| crystal | case | functional | remark | segregation energy from the film center, negative if favorable [eV per Sc] |
|---|---|---|---|---|
| a free-standing (100) film of 6 cation layers cut from polar orthorhombic (Pca21) Hf0.5Zr0.5O2 | polar axis c, Hf and Zr in alternate planes, 1×2 cell, bare, doped with 2 Sc for Hf and 1 O vacancy per 51 Å² cell, dopants in the second cation layer at the face with the lower vacuum level before doping | r2SCAN+rVV10 | this method missed its lab check; the doped film is only metastable; the doped film is only metastable with the dopants in the middle; includes a rearrangement of a face with the dopants in the middle | -0.100 |